DFT results

| compound | space group | case | theory | remark | result |
|---|---|---|---|---|---|
| VNbLi2Te4 | P-6m2 | - | PET-OMat-S (machine-learned potential) | - | G_Hill 32.87 GPa; E_Hill 78.51 GPa; elastic constant C11 80.42 GPa; elastic constant C12 19.28 GPa; elastic constant C13 26.57 GPa; elastic constant C33 79.51 GPa |
| Li3PtNb2 | Pmm2 | - | PET-OMat-S (machine-learned potential) | doubtful: it relaxed to a cell whose proportions differ from the given one's by over 8% | G_Hill 27.17 GPa; E_Hill 71.83 GPa; Poisson's ratio from the Hill-averaged bulk and shear moduli 0.322; isotropic aggregate VP 3.889 km/s; transverse acoustic velocity vT in polycrystalline form 1.994 km/s; Debye characteristic temperature from elastic data 262.4 K |
| CdCu2Ce2 | Immm | - | PET-OMat-S (machine-learned potential) | - | G_Hill 24.67 GPa; E_Hill 65.04 GPa; Poisson's ratio from the Hill-averaged bulk and shear moduli 0.318; isotropic aggregate VP 3.413 km/s; transverse acoustic velocity vT in polycrystalline form 1.762 km/s; Debye characteristic temperature from elastic data 210.5 K |
| TlAuPd2 | P4_2/mmc | - | PET-MAD-S 1.6 (machine-learned potential) | doubtful: it relaxed to a cell whose proportions differ from the given one's by over 8% | G_Hill 17.34 GPa; E_Hill 49.65 GPa; highest Gamma-point phonon wavenumber of the calculated cell 158.3 1/cm; configurational energy (Fm-3m ordering taken as zero) 55.29 meV per atom; Poisson's ratio from the Hill-averaged bulk and shear moduli 0.431 |
| SnP | P-3m1 | - | rev-vdW-DF2 | - | G_Hill 26.58 GPa; E_Hill 65.95 GPa; elastic constant C11 100.6 GPa; elastic constant C12 30.18 GPa; elastic constant C13 24.01 GPa; elastic constant C33 48.85 GPa |
| ZrPd6Ga | Amm2 | - | PET-OMat-S (machine-learned potential) | - | G_Hill 54.96 GPa; E_Hill 147.4 GPa; highest Gamma-point phonon wavenumber of the calculated cell 210.9 1/cm; configurational energy (P4/mmm ordering taken as zero) 14.47 meV per atom; Poisson's ratio from the Hill-averaged bulk and shear moduli 0.341; isotropic aggregate VP 4.652 km/s |
| Hf2MoAs6 | C222 | - | PET-OMAD-S (machine-learned potential) | - | G_Hill 54.13 GPa; E_Hill 142.5 GPa; Poisson's ratio from the Hill-averaged bulk and shear moduli 0.316; isotropic aggregate VP 4.524 km/s; transverse acoustic velocity vT in polycrystalline form 2.345 km/s; Debye characteristic temperature from elastic data 304.4 K |
| C8H6O2 | P21/c | - | rVV10 | - | G_Hill 4.73 GPa; E_Hill 12.35 GPa; Poisson's ratio from the Hill-averaged bulk and shear moduli 0.305 |
| Ti3Rh6SnPb2 | Immm | - | MACE-MPA-0 (machine-learned potential) | - | G_Hill 63.60 GPa; E_Hill 170.1 GPa; Poisson's ratio from the Hill-averaged bulk and shear moduli 0.337; isotropic aggregate VP 4.849 km/s; transverse acoustic velocity vT in polycrystalline form 2.404 km/s; Debye characteristic temperature from elastic data 317.0 K |
| Zn3Mn2Hf | P4/mmm | lattice fixed to that of HfTi2Zn3 | PET-OMat-S (machine-learned potential) | - | G_Hill 28.57 GPa; E_Hill 74.85 GPa; elastic constant C11 74.04 GPa; elastic constant C12 66.01 GPa; elastic constant C13 57.12 GPa; elastic constant C33 82.42 GPa |
| Ag2BaGeS4 | I222 | - | r2SCAN meta-GGA | - | G_Hill 18.06 GPa; E_Hill 47.42 GPa; Poisson's ratio from the Hill-averaged bulk and shear moduli 0.313; isotropic aggregate VP 3.711 km/s; transverse acoustic velocity vT in polycrystalline form 1.937 km/s |
| TiLa4PS2 | P2/m | - | PET-OMat-S (machine-learned potential) | - | G_Hill 21.24 GPa; E_Hill 57.08 GPa; Poisson's ratio from the Hill-averaged bulk and shear moduli 0.344; isotropic aggregate VP 4.097 km/s; transverse acoustic velocity vT in polycrystalline form 1.999 km/s; Debye characteristic temperature from elastic data 222.1 K |
| WRuO4 | I4_1md | - | SevenNet-0 (machine-learned potential) | - | G_Hill 58.42 GPa; E_Hill 161.7 GPa; elastic constant C11 411.0 GPa; elastic constant C12 76.95 GPa; elastic constant C13 205.7 GPa; elastic constant C33 292.9 GPa |
| Hg5Zn3S8 | Pm | - | Stillinger-Weber (force field) | - | G_Hill 22.35 GPa; E_Hill 60.81 GPa; Poisson's ratio from the Hill-averaged bulk and shear moduli 0.360; isotropic aggregate VP 3.950 km/s; transverse acoustic velocity vT in polycrystalline form 1.845 km/s; Debye characteristic temperature from elastic data 217.4 K |
| Al2GaIn2As5 | I-4m2 | lattice fixed to that of In2GaAl2Sb5 | r2SCAN meta-GGA | - | G_Hill 25.97 GPa; E_Hill 51.77 GPa; elastic constant C11 53.19 GPa; elastic constant C12 -3.80 GPa; elastic constant C13 1.89 GPa; elastic constant C33 47.91 GPa |
| Pt10PbGe | Pmmm | - | PET-MAD-S 1.6 (machine-learned potential) | - | G_Hill 38.17 GPa; E_Hill 107.4 GPa; Poisson's ratio from the Hill-averaged bulk and shear moduli 0.407; isotropic aggregate VP 3.539 km/s; transverse acoustic velocity vT in polycrystalline form 1.404 km/s; Debye characteristic temperature from elastic data 188.2 K |
| Fe3MnB4 | C2/m | - | MACE-MPA-0 (machine-learned potential) | - | G_Hill 176.1 GPa; E_Hill 416.0 GPa; highest Gamma-point phonon wavenumber of the calculated cell 728.6 1/cm; configurational energy (Pmm2 ordering taken as zero) 0.143 meV per atom; Poisson's ratio from the Hill-averaged bulk and shear moduli 0.181; isotropic aggregate VP 7.993 km/s |
| Al2SnTe | I-42d | - | SevenNet-0 (machine-learned potential) | - | G_Hill 11.83 GPa; E_Hill 32.33 GPa; elastic constant C11 53.03 GPa; elastic constant C12 33.44 GPa; elastic constant C13 34.37 GPa; elastic constant C33 52.73 GPa |
| Mg6STe5 | P3m1 | - | PET-MAD-S 1.6 (machine-learned potential) | - | G_Hill 10.86 GPa; E_Hill 29.67 GPa; elastic constant C11 53.09 GPa; elastic constant C12 30.33 GPa; elastic constant C13 25.93 GPa; elastic constant C33 63.11 GPa |
| SrCa4MgS6 | C2/m | - | SevenNet-0+D3(BJ) (machine-learned potential) | - | G_Hill 31.78 GPa; E_Hill 81.91 GPa; Poisson's ratio from the Hill-averaged bulk and shear moduli 0.289; isotropic aggregate VP 6.091 km/s; transverse acoustic velocity vT in polycrystalline form 3.319 km/s; Debye characteristic temperature from elastic data 391.7 K |
| B2 CuSc | Pm-3m | - | PET-OMAD-S (machine-learned potential) | - | G_Hill 40.73 GPa; E_Hill 106.2 GPa; elastic constant C11 126.0 GPa; elastic constant C12 72.51 GPa; elastic constant C44 53.98 GPa; Poisson's ratio from the Hill-averaged bulk and shear moduli 0.304 |
| Tl2LaNaI6 | R3 | - | r2SCAN meta-GGA | - | G_Hill 3.93 GPa; E_Hill 10.75 GPa; elastic constant C11 20.13 GPa; elastic constant C12 13.83 GPa; elastic constant C13 10.67 GPa |
| Sr2In6Sn | P-3m1 | - | DFT (PBEsol) | - | G_Hill 18.22 GPa; E_Hill 47.73 GPa; elastic constant C11 67.42 GPa; elastic constant C12 30.11 GPa; elastic constant C13 28.94 GPa; elastic constant C33 66.56 GPa |
| Cu2UP2O10 | C2/m | - | r2SCAN meta-GGA | - | G_Hill 35.25 GPa; E_Hill 93.11 GPa; largest local spin magnetic moment μ_spin 0.715 μ_B; Poisson's ratio from the Hill-averaged bulk and shear moduli 0.321; isotropic aggregate VP 5.182 km/s |
| Pt3Pd3Co | R3m | - | EAM (force field) | - | G_Hill 64.90 GPa; E_Hill 179.2 GPa; elastic constant C11 373.7 GPa; elastic constant C12 218.0 GPa; elastic constant C13 189.2 GPa; elastic constant C33 325.6 GPa |
| Al3RhIr2Zr3 | P-62m | - | PET-MAD-S 1.6 (machine-learned potential) | - | G_Hill 49.52 GPa; E_Hill 133.8 GPa; elastic constant C11 244.8 GPa; elastic constant C12 92.57 GPa; elastic constant C13 145.2 GPa; elastic constant C33 143.8 GPa |
| Ni2PtCoMn2 | P4mm | - | PET-OMat-S (machine-learned potential) | - | G_Hill 44.67 GPa; E_Hill 124.2 GPa; elastic constant C11 215.8 GPa; elastic constant C12 171.3 GPa; elastic constant C13 183.3 GPa; elastic constant C33 188.2 GPa |
| MnFe2Si3 | Cmmm | on the lattice of MnFe2Ge3 | HSE06 hybrid DFT | doubtful | G_Hill 55.65 GPa; E_Hill 125.7 GPa; Poisson's ratio from the Hill-averaged bulk and shear moduli 0.130; isotropic aggregate VP 5.525 km/s; transverse acoustic velocity vT in polycrystalline form 3.604 km/s; Debye characteristic temperature from elastic data 464.8 K |
| Ca2PbNP | P4/mmm | - | SevenNet-l3i5 (machine-learned potential) | - | G_Hill 27.98 GPa; E_Hill 72.00 GPa; elastic constant C11 129.5 GPa; elastic constant C12 32.72 GPa; elastic constant C13 24.37 GPa; elastic constant C33 92.49 GPa |
| LuMoN2 | R-3m | - | PET-OMAD-S (machine-learned potential) | - | G_Hill 154.2 GPa; E_Hill 379.6 GPa; elastic constant C11 435.0 GPa; elastic constant C12 141.3 GPa; elastic constant C13 142.9 GPa; elastic constant C33 396.5 GPa |
| CS2 | Cmce | at p = 4 GPa | rVV10 | - | G_Hill 9.28 GPa; E_Hill 25.25 GPa; Poisson's ratio from the Hill-averaged bulk and shear moduli 0.360 |
| Mo3Zr3Ge2Si | P-62m | - | MACE-MPA-0 (machine-learned potential) | - | G_Hill 90.30 GPa; E_Hill 233.3 GPa; elastic constant C11 317.2 GPa; elastic constant C12 146.5 GPa; elastic constant C13 117.9 GPa; elastic constant C33 287.0 GPa |